First-principles data

crystal & system & theory & remark & electric quadrupole coupling constant C_Q of the O-17 nucleus [MHz] \\
\hline
non-crystalline InGaZnO$_{4}$ formed by cooling at 270 kelvin per picosecond & O atom (bonded to 2 In and 1 Ga at 1.90 to 2.24 Å), defect-free, melt-quenched sample 4 & r²SCAN with semicore states & such values missed their lab check; a learned potential made the glass & 4.75 \\